Compound  Space group  System  Theory  Remark  Result
Cd1 Pb4 S3 Se2  I4mm, no. 107  -  rev-vdW-DF2  -  atomic volume 26.5 Å³ per atom
F4 Rb2 V1  I4/mmm, no. 139  -  LDA  doubtful: it includes the strain energy of another functional's geometry  ΔE_f -2.79 eV/atom
MgHgS2  P-4m2  -  r2SCAN  -  calculated minimum direct energy gap 1.514 eV
I3 In2 Na1  Immm, no. 71  (010) in-plane biaxial strain of -3%  PBEsol  -  calculated bandgap energy 1.19 eV
MgHg2Zn2O5  R3m  -  SevenNet-l3i5 (machine-learned potential)  -  G_Hill 26.47 GPa; VRH Young's modulus 73.08 GPa; C11 135.2 GPa; C12 75.18 GPa; C13 75.46 GPa; C33 210.0 GPa
SrMgAu2Sn  I-4m2  -  PBEsol  -  wavenumber of the lowest-lying optical phonon at the Brillouin zone centre (negative if imaginary) 53.77 cm^-1
Pt3 S5 Te1  Cm, no. 8  -  r²SCAN+D3(BJ)  -  ΔE_f -0.48 eV/atom
As1 Cd1 Na1  P-6m2, no. 187  -  r2SCAN  -  ρ 4.408 g cm⁻³; average nearest-neighbor distance ⟨d_NN⟩ 2.867 Å; lattice parameter a 4.459 Å; cell parameter along the c axis 4.600 Å; mean bond length between the Cd site and its 3 nearest neighbours 2.575 Å
LaGa2Si2  P-3m1  -  r²SCAN+rVV10  -  ΔE_f -0.41 eV/atom
Pt2 Ru4 Ta1 W1  I4/mmm, no. 139  -  PBEsol  -  C33 484.0 GPa; C44 253.8 GPa; Poisson's ratio (Voigt–Reuss–Hill average) 0.248; aggregate compressional wave velocity V_P 5.926 km/s; S-wave velocity of the polycrystalline material 3.431 km/s; elastic Debye temperature θ_D 466.5 K
Bi1 Co1 S1  Pmn21, no. 31  -  PBEsol+DMFT  -  largest screened d-shell local moment in the paramagnetic phase 0.187 μB; maximum instantaneous local moment of a d shell 1.387 μB; ratio of the quasiparticle effective mass to the band mass 1.431
C1 Ge3 Si2  Imm2, no. 44  under +0.75% shear between [010] and [100]  PBEsol+SOC  -  calculated bandgap energy 0.00 eV
Cd1 Ga2 O6 Sn1  P-3m1, no. 164  -  rVV10  -  C44 44.77 GPa; Poisson's ratio (Voigt–Reuss–Hill average) 0.310
Cd2 Hg1 S4 Zn1  Pmm2, no. 25  -  optB88-vdW  -  effective mass of electrons 0.08 m₀
4H-Ag  P63/mmc, no. 194  (0001) in-plane biaxial strain of -1%  PBEsol  -  density of states within about 0.2 eV of the Fermi energy 0.271 states/eV per atom; mean Fermi velocity ⟨v_F⟩ 13.63 10⁵ m/s; average in-plane stress (σ_xx + σ_yy)/2 (tensile > 0) -2.109 GPa
As1 Cd2 Sb3 Si2  C2, no. 5  -  r²SCAN+rVV10  -  effective mass of electrons 0.06 m₀
Sc3As2S  Immm  -  PET-MAD-S 1.6 (machine-learned potential)  -  wavenumber of the lowest-lying optical phonon at the Brillouin zone centre (negative if imaginary) 106.8 cm^-1
Ge8 Pb1 Si3  P1, no. 1  -  AM05  doubtful: it includes the strain energy of another functional's geometry  energy relative to the composition-weighted average of PbGe2 and SiGe2 in their Imm2 forms 24.05 meV per atom
Au1 Cu2 La1  P4/mmm, no. 123  using the LaPd2Au cell parameters  r2SCAN  without LO-TO splitting  ω_max(Γ) 158 cm^-1
CrAs2  P63/mmc  -  SOGGA11  -  wavenumber of the lowest-lying optical phonon at the Brillouin zone centre (negative if imaginary) 60.74 cm^-1
Hf2 Mo1 Nb3  Cmmm, no. 65  -  HSE06  -  calculated bandgap energy 0.00 eV
C1 Ta1 Zr1  P31m, no. 157  -  HSE06  -  calculated bandgap energy 0.00 eV
Mg1 Pt2 W1  P4/mmm, no. 123  -  r²SCAN+D3(BJ)-ATM  doubtful  mean Fermi velocity ⟨v_F⟩ 5.698 10⁵ m/s
S4 Te3 Y4  C2/m, no. 12  under +2.4% shear between [100] and [010]  PBEsol  -  wavenumber of the lowest-lying optical phonon at the Brillouin zone centre (negative if imaginary) -32.62 cm^-1; ⟨ε_∞⟩ 9.171; long-wavelength refractive index n_∞ averaged over polarisation directions 3.028
ordered Sn0.125Ge0.625Si0.25  Cmm2, no. 35  (001) in-plane biaxial strain of +1.5%  GFN1-xTB (tight binding)  without LO-TO splitting  ω_max(Γ) 327 cm^-1
corundum-type In2S3  -  -  PET-MAD-S 1.6+D3(BJ) (machine-learned potential)  -  wavenumber of the lowest-lying optical phonon at the Brillouin zone centre (negative if imaginary) 64.51 cm^-1
ZnGeTeO6  P312  -  AK13  -  hole conductivity effective mass (directional harmonic mean) 4.081 m₀
ordered CdS0.25Te0.75  Amm2, no. 38  -  HSE06  -  lattice parameter a 4.524 Å; cell parameter along the b axis 9.058 Å; cell parameter along the c axis 12.77 Å; ρ 5.489 g cm⁻³; average nearest-neighbor distance ⟨d_NN⟩ 2.699 Å
O4 Pb3 Zn1  Pmm2, no. 25  -  LDA  doubtful  hole conductivity effective mass (directional harmonic mean) 1.435 m₀
Br1 I3 K2 Sn1  Immm, no. 71  -  PET-OMat-S (machine-learned potential)  -  wavenumber of the lowest-lying optical phonon at the Brillouin zone centre (negative if imaginary) -48.59 cm^-1
Ir2 Ti1 Zn1  P4/mmm, no. 123  -  HSE06  doubtful: it includes the strain energy of another functional's geometry  ΔE_f -0.81 eV/atom
In4NSbPAs  Cm  +1.5% uniaxial strain along [010]  SOGGA  without LO-TO splitting  ω_max(Γ) 496 cm^-1